GGA-PBEsol run on (2×1) phase of H-covered Si(001), band of the Si-B stretch of BH2 bonded to two Si (mixed with the wag of BH2 bonded to two Si; motion of the slab's own bonds; the higher in wavenumber of 2 such; one mode per cell) at the reacting site after the step BH3(g) + H* → BH2* + H2(g) (at a surface Si atom), 2.4 nm² surface cell (remark: not checked against measurements; the product may have lower forms) finished: per-cell infrared absorption intensity for light polarized normal to the surface = 0.3 km/mol
GGA-PBEsol run on hydrogen-terminated Si-face 4H-SiC(0001) surface (one H on each surface Si), band of the Si-H stretch of SiH bonded to three C (4 modes per cell) at the reacting site before the step Si-H* + SiMe3(NMe2) → Si-SiMe3* + HNMe2, 1.0 nm² surface cell (remark: not checked against measurements; rough, from few k-points) finished: integrated IR absorption intensity per cell, summed over both in-plane polarisations = 0.0 km/mol
GGA-PBEsol run on (0001) surface of β-Si3N4 bearing 6.0 NH2 and 6.0 NH per square nanometer, band of the scissor of CH2 bonded to two C (one mode per cell) at the reacting site after the step N-H* + Si(nPr)Cl3 → N-Si(nPr)Cl2* + HCl, 1.5 nm² surface cell (remark: not checked against measurements; the product may have lower forms) finished: per-cell infrared absorption intensity for light polarized normal to the surface = 0.2 km/mol
r2SCAN+rVV10 run on hydroxylated monoclinic HfO2(-111), with 2.3 terminal OH and 2.3 bridging OH per nm², band of the Hf-O stretch of OH bonded to two Hf (mixed with the skeletal bend at Hf bonded to two Cl and four O; one mode per cell) at the reacting site after the step O-HfCl3* + H2O → O-HfCl2(OH)* + HCl (earlier: HfCl4 binds at O-H and loses Cl as HCl), 1.3 nm² cell (remark: not checked against measurements; the product may have lower forms; less sure, as it couples to atoms that were held) finished: per-cell infrared absorption intensity for light polarized normal to the surface = 15 km/mol
GGA-PBEsol run on hydroxylated α-Al2O3(0001) surface with 15.3 bridging OH groups per nm², band of the torsion of CH3 bonded to Si (3 modes per cell) at the reacting site after the step O-H* + SiMe2(NMe2)2 → O-SiMe2(NMe2)* + HNMe2, 1.4 nm² surface cell (remark: not checked against measurements; the product may have lower forms; less sure, as it couples to atoms that were held; rough, from few k-points) finished: integrated IR absorption intensity per cell, summed over both in-plane polarisations = 13 km/mol
GGA-PBEsol run on (OH + H)/Ge(100)-(2×1) with one pair on every dimer and all pairs oriented alike along the row, band of the symmetric C-H stretch of CH3 bonded to Si (3 modes per cell) at the reacting site after the step O-H* + SiMe3(NMe2) → O-SiMe3* + HNMe2, 1.3 nm² surface cell (remark: not checked against measurements; the product may have lower forms) finished: per-cell infrared absorption intensity for light polarized normal to the surface = 1.1 km/mol
rev-vdW-DF2 run on hydroxylated β-Ga2O3(010) surface with 5.8 terminal and 5.8 bridging OH groups per nm², band of the antisymmetric Ga-O stretch of OH bonded to two Ga (mixed with the skeletal bend at OH bonded to two Ga; Ga-O stretch of OH bonded to Ga; 8 modes per cell), 1.4 nm² surface cell (remark: not checked against measurements; less sure, as it couples to atoms that were held) finished: per-cell infrared absorption intensity for light polarized normal to the surface = 11 km/mol
r2SCAN+rVV10 run on saturated AlN(10-10) with one Al–NH2 bond per topmost Al and one N–H bond per topmost N, band of the scissor of CH2 bonded to C and N (mixed with the antisymmetric deformation of CH3 bonded to C; antisymmetric deformation of CH3 bonded to N; 3 modes per cell) at the reacting site after the step N-H* + Hf(NEtMe)4 → N-Hf(NEtMe)3* + HNEtMe, 0.9 nm² surface cell (remark: not checked against measurements; noisy force constants; the product may have lower forms) finished: per-cell infrared absorption intensity for light polarized normal to the surface = 1.4 km/mol
rev-vdW-DF2 run on α-cristobalite SiO2(101) with 4.9 single silanols per nm², band of the rock of CH3 bonded to O (4 modes per cell) at the reacting site after the step O-H* + Si(nPr)(OMe)3 → O-Si(nPr)(OMe)2* + MeOH, 1.6 nm² cell (remark: not checked against measurements; the product may have lower forms) finished: per-cell infrared absorption intensity for light polarized normal to the surface = 2.9 km/mol
GGA-PBEsol run on clean Si0.25Ge0.75(001)-2×1, band of the umbrella of SiH3 bonded to Si (one mode per cell) at the reacting site after the step SiH4(g) → SiH3* + H* (at the two atoms of one dimer (bare Si and bare Si)), 2.5 nm² surface cell (remark: not checked against measurements; the product may have lower forms) finished: per-cell infrared absorption intensity for light polarized normal to the surface = 110 km/mol